- rhombohedral CuInGe2O6 (#146): DFT (PBEsol) elastic constant C33 232.8 GPa, elastic constant C44 74.90 GPa, Poisson's ratio (Hill average) 0.282, longitudinal speed of sound in a polycrystal 6.452 km/s, transverse speed of sound in a polycrystal 3.556 km/s, elastic Debye temperature 544.2 K
- rhombohedral Y2ZnGeO6 (#146): HISS+SOC elastic constant C33 139.5 GPa, elastic constant C44 62.91 GPa, Poisson's ratio (Hill average) 0.285, longitudinal speed of sound in a polycrystal 6.153 km/s, transverse speed of sound in a polycrystal 3.376 km/s, elastic Debye temperature 499.6 K
- tetragonal RuNi2AgAl4 (#123): DFT (PBEsol) elastic constant C33 189.4 GPa, elastic constant C44 99.93 GPa, Poisson's ratio (Hill average) 0.355, longitudinal speed of sound in a polycrystal 5.855 km/s, transverse speed of sound in a polycrystal 2.777 km/s, elastic Debye temperature 394.7 K
- tetragonal magnesium selenate (#82): DFT (PBEsol) elastic constant C33 16.69 GPa, elastic constant C44 5.54 GPa, Poisson's ratio (Hill average) 0.282, longitudinal speed of sound in a polycrystal 2.891 km/s, transverse speed of sound in a polycrystal 1.592 km/s, elastic Debye temperature 200.0 K
- Hf5Hg (P4/mmm): DFT (PBEsol) elastic constant C33 156.0 GPa, elastic constant C44 70.28 GPa, Poisson's ratio (Hill average) 0.306, longitudinal speed of sound in a polycrystal 3.520 km/s, transverse speed of sound in a polycrystal 1.861 km/s, elastic Debye temperature 223.8 K
- tetragonal MgRh2NiC (#123): HSE06 hybrid DFT elastic constant C33 341.6 GPa, elastic constant C44 80.19 GPa, Poisson's ratio (Hill average) 0.294, longitudinal speed of sound in a polycrystal 6.558 km/s, transverse speed of sound in a polycrystal 3.544 km/s, elastic Debye temperature 512.2 K
- tetragonal Sc2RuPt (#123): r2SCAN meta-GGA elastic constant C33 269.9 GPa, elastic constant C44 61.89 GPa, Poisson's ratio (Hill average) 0.302, longitudinal speed of sound in a polycrystal 5.122 km/s, transverse speed of sound in a polycrystal 2.726 km/s, elastic Debye temperature 353.6 K
- hexagonal MgV4AlC2 (#187): DFT (PBEsol) elastic constant C33 265.3 GPa, elastic constant C44 97.07 GPa, Poisson's ratio (Hill average) 0.206, longitudinal speed of sound in a polycrystal 7.887 km/s, transverse speed of sound in a polycrystal 4.800 km/s, elastic Debye temperature 683.0 K
- Ti4InC2Se (P-6m2): DFT (PBEsol) elastic constant C33 288.3 GPa, elastic constant C44 113.6 GPa, Poisson's ratio (Hill average) 0.198, longitudinal speed of sound in a polycrystal 7.077 km/s, transverse speed of sound in a polycrystal 4.342 km/s, elastic Debye temperature 593.8 K
- tetragonal CaMgCu (#107): DFT (PBEsol) elastic constant C33 56.52 GPa, elastic constant C44 27.19 GPa, Drude plasma energy (mean over directions) 5.323 eV, Drude plasma energy (in the basal plane) 5.482 eV, Drude plasma energy (along c) 4.990 eV, resistivity times mean free path, ρλ (mean over directions) 12.40 10⁻¹⁶ Ω m²
- tetragonal Mg3ZrAg4 (#123): DFT (PBEsol) elastic constant C33 96.87 GPa, elastic constant C44 50.57 GPa, Poisson's ratio (Hill average) 0.339, longitudinal speed of sound in a polycrystal 4.235 km/s, transverse speed of sound in a polycrystal 2.090 km/s, elastic Debye temperature 265.0 K
- tetragonal TaV2N3 (#123): HSE06 hybrid DFT elastic constant C33 668.4 GPa, elastic constant C44 56.93 GPa, Poisson's ratio (Hill average) 0.351, longitudinal speed of sound in a polycrystal 7.235 km/s, transverse speed of sound in a polycrystal 3.470 km/s, elastic Debye temperature 525.4 K